When Na4FeNi3O8 (C2/m) is calculated with r2SCAN, the largest on-site spin moment is 3.650 μB. When NiAl2 (Fm-3m) is calculated with PET-OMat-S (machine-learned potential), the V/N is 15.2 Å³/atom. We ran r2SCAN on epsilon-Fe2N-type W2C ((10-10)-plane biaxial strain: +1.2%) and found that its V/N is 12.7 Å³/atom. We ran SCAN on cubic NbC and found that its DOS within ~0.2 eV of EF is 0.350 states/eV per atom and its average Fermi velocity is 8.516 10⁵ m/s. When AgCu11Al4 (P-4m2) is calculated with PBE, the V/N is 13.0 Å³/atom. When a nanosheet of GeSnS2Se2 (uniaxial strain εxx = +2.4%, x ∥ shortest lattice vector) is calculated with r2SCAN, the EA is 5.69 eV. We ran rev-vdW-DF2 on a nanosheet of MoTe2 and found that its mh* (harmonic average over directions) is 0.700 mₑ. We ran LDA on AgInCuSn (Pm) (-3% [001] uniaxial strain, lateral dimensions fixed) and found that its DOS within ~0.2 eV of EF is 0.336 states/eV per atom. When TaV7N8 (Fmm2) is calculated with PBEsol, the calculated electronic band gap is 0.00 eV. When CaGe6N8 (Imm2) is calculated with PBEsol, the V/N is 13.6 Å³/atom. When ZrSi4GeN8 (I-4) ((001)-plane biaxial strain: +1.6%) is calculated with r2SCAN, the out-of-plane strain ε⊥ for the (001) orientation is -2.673 %. When HfNb3N4 (Pm-3m) is calculated with r2SCAN, the calculated electronic band gap is 0.00 eV.